Simulation summary

Q: What does WC give for MnFeCo3Ni3 in P4mm, #99?
A: The net magnetic moment is 1.5 μB/atom.

Task: estimate the PBEsol result for Cr2MnB2 in P4/mbm (remark: not the ground state).
Answer: net magnetic moment 0.2 μB/atom

Task: estimate the WC result for VNbO4 in Cmmm, #65.
Answer: net magnetic moment 0.3 μB/atom

Task: estimate the PBE result for CrPO2S2 in Cmmm, #65.
Answer: net magnetic moment 0.5 μB/atom

Task: estimate the rev-vdW-DF2 result for CoAl in Cm.
Answer: net magnetic moment 0.1 μB/atom

Q: What does HSEsol give for VPtSe2Te2 in P2/m?
A: The net magnetic moment is 0.3 μB/atom.

Q: What does PBEsol give for PtFeNi6 in Fm-3m, #225 ((001) in-plane biaxial strain of +1.5%, no out-of-plane cell relaxation)?
A: The net magnetic moment is 0.9 μB/atom.

Q: What does PBEsol give for Cr4CN3 in Pm-3m, #221 (remark: not the ground state; doubtful)?
A: The net magnetic moment is 0.7 μB/atom.

Q: What does PBEsol give for cubic calcium ruthenium trioxide in Pm-3m, #221?
A: The net magnetic moment is 0.3 μB/atom.

Task: estimate the LDA result for Mn2AlP2 in Cmmm, #65.
Answer: net magnetic moment 0.7 μB/atom

Task: estimate the PBEsol result for Fe4SbAs in P4mm, #99 (under biaxial strain of -3.6% in the (110) plane).
Answer: net magnetic moment 1.2 μB/atom

Q: What does PBE give for Fe5Co2 in Fmmm, #69 (under biaxial strain of +2.4% in the (001) plane)?
A: The net magnetic moment is 2.3 μB/atom.

Q: What does PBEsol give for FeNiB in Ima2, #46 ((001) in-plane biaxial strain of +3.6%, no out-of-plane cell relaxation)?
A: The net magnetic moment is 0.8 μB/atom.

Q: What does PBE give for Co2Ni2Al3 in R-3m (+2.4% biaxial strain in the (0001) plane)?
A: The net magnetic moment is 0.3 μB/atom.

Q: What does PBEsol give for Ba2FeNbO6 in P4/mmm?
A: The net magnetic moment is 0.4 μB/atom.

Q: What does r2SCAN give for nickel(II) carbonate in R-3c, #167 (under biaxial strain of +0.5% in the (0001) plane)?
A: The net magnetic moment is 0.0 μB/atom.